Computed values

* freestanding (112)-oriented tetragonal ZrO2 (P42/nmc) thin film with a thickness of 12 cation layers, indexed on a 3.6 × 3.6 × 5.2 Å cell, bare: r²SCAN+rVV10 (remark: not checked against measurements) surface excess stress parallel to the cell edge of length 5.08 Å (positive values indicate tension) -2.19 N/m, surface stress σ_s perpendicular to the 5.08 Å cell vector (negative if compressive) 5.41 N/m, absolute shear surface stress along the 5.08 Å lattice vector 0.03 N/m